Calculated properties

Calculations on Cl impurity at the fcc-Cu Σ13(431)[-111] STGB (substitutional at the most compressed Cu site, one solute per 0.98 nm²) with r²SCAN (remark: this method missed its lab check) yield a segregation energy relative to a substitutional site in bulk Cu (negative = favorable segregation) of -0.18 eV.